Simulation summary

- 4H-SnS₂, nanosheet, 1 layer: PBEsol+D3(BJ) ionisation energy 6.68 eV [measured: SnS2 (P-3m1): ionisation energy = 6.44 eV (single crystal, 300 K, slight surface contamination, possible band bending, XPS)]